First-principles data

trigonal BiO8SiSrV [No. 143]
functional: r²SCAN0
remark: doubtful: it includes the strain energy of another functional's geometry
energy of mixing from SrSiV2O8 and SrSiBi2O8 in the P-3 structure: 34.39 meV/atom